Computed values

## Mn4Fe2Pt2PdNi (No. 107)
PET-OMat-S (machine-learned potential) results
compression modulus: 129 GPa

## Sr2Mg2AgAu3Zn2 (No. 5)
PET-MAD-S 1.6 (machine-learned potential) results
compression modulus: 56 GPa

## Hf2Rh6C (No. 225)
PET-OMAD-S (machine-learned potential) results
compression modulus: 226 GPa

## InPd4Sb3 (No. 44)
MACE-MPA-0 (machine-learned potential) results
compression modulus: 93 GPa

## TlGaSe2 (I4/mcm)
r2SCAN+rVV10 results
compression modulus: 35 GPa

## Sr6ZnBi2 (No. 189)
DFT (PBEsol) results
compression modulus: 25 GPa

## Mg2Zn3S4Te (No. 160)
DFT (PBEsol) results
compression modulus: 61 GPa

## MgSc3Zn (No. 63)
DFT (PBEsol) results
compression modulus: 62 GPa

## KAsSeO6 (No. 149)
SevenNet-0 (machine-learned potential) results
compression modulus: 65 GPa

## HfPdSi (No. 11)
MACE-MPA-0 (machine-learned potential) results
compression modulus: 176 GPa

## Cs2TaCl6 (No. 164)
PET-OMat-S (machine-learned potential) results
compression modulus: 9 GPa

## MgZrNi2Bi2 (No. 122)
PET-OMat-S (machine-learned potential) results
compression modulus: 89 GPa

## GaAlO3 (No. 161)
r2SCAN meta-GGA results
compression modulus: 245 GPa

## Ti4MoWP4 (P4/m)
PET-OMAD-S (machine-learned potential) results
compression modulus: 180 GPa

## BaBi2F12 (No. 2)
rVV10 results
compression modulus: 26 GPa

## Sc2CuAg3Al6 (No. 187)
PET-OMAD-S (machine-learned potential) results
compression modulus: 98 GPa